## Ru diffusion within the Σ5 symmetric tilt grain boundary with (210) boundary plane and [001] tilt axis in fcc Ir
PBEsol results
remark: the same calculation in r2SCAN missed its lab check
relative stability of substitutional Ru (energy above the lowest-energy Ru state there): 0.00 eV
energy of substitutional Ru paired with an Ir-site vacancy, relative to the lowest-energy Ru state there: 1.62 eV
energy difference between the Ru interstitial or interstitialcy and the most stable state of Ru there: 1.95 eV